amorphous Sb50Si10P8Te32 / r²SCAN with HSE06's shift (remark: a learned potential made the glass; this method failed a lab check: Tauc gap, between like materials) / computed Tauc optical gap: 0.503 eV
melt-quenched amorphous silicon strontium oxide (Sr/(Si+Sr) = 0.06) / r²SCAN with HSE06's shift (remark: a learned potential made the glass) / computed Tauc optical gap: 7.26 eV / refractive index at 633 nm: 1.484